Task: estimate the r²SCAN result for SrSn2 in P-3m1.
Answer: calculated band gap 0.00 eV

Q: What does HSE06 give for CaGa2As2 in P63/mmc?
A: The calculated band gap is 0.50 eV.